compound	case	functional	remark	result
uncoated RuAl(110) substrate	ordered monolayer of the carboxylic acid C12H22O2 (R-COOH → RCOO* + ½ H2, R = undec-10-enyl), packing density 3.19 molecules/nm², 2 per supercell	optB88-vdW on rev-vdW-DF2 geometries	this kind of calculation missed its lab check; r2SCAN+rVV10's magnetism here may be an artefact; such changes were mostly too negative; noisy by about 0.05 eV	change in work function on coating -0.77 eV
bare tetragonal SrTiO3(001), TiO2-ended	ordered monolayer of the phosphonic acid C10H6F17O3P (R-PO(OH)2 → RPO3H* + H*, R = 1H,1H,2H,2H-perfluorodecyl, H* on a surface anion), packing density 3.3 molecules/nm², 1 per supercell	rev-vdW-DF2	this kind of calculation missed its lab check; such changes were mostly too negative	change in work function on coating (the step in the vacuum level, with no band bending) 0.96 eV